## quartz (SiO2) (space group P3_221), sulfur atom occupying an oxygen lattice site next to a tin atom occupying a silicon lattice site (SO–SnSi), total magnetic moment 1 μB for q = +1 and 0 μB for q = 0
HSE06 hybrid DFT results
remark: such values missed their lab check
relaxation energy (charge +1, from the geometry of charge 0): 1.03 eV
Huang Rhys factor (charge +1, from the geometry of charge 0): 42
effective phonon energy (charge +1, along the +1/0 configuration coordinate): 18 meV
relaxation energy (charge 0, from the geometry of charge +1): 1.20 eV
Huang Rhys factor (charge 0, from the geometry of charge +1): 43
effective phonon energy (charge 0, along the +1/0 configuration coordinate): 22 meV

## rutile TiO2 (space group P4_2/mnm), manganese atom occupying a titanium lattice site (MnTi), total magnetic moment 4 μB for q = +1 and 3 μB for q = 0
DD-r²SCAN results
remark: the same atoms are lower as another defect; depends on the cell's size; from an extrapolated curve; such values missed their lab check
relaxation energy (charge +1, from the geometry of charge 0): 0.98 eV
Huang Rhys factor (charge +1, from the geometry of charge 0): 32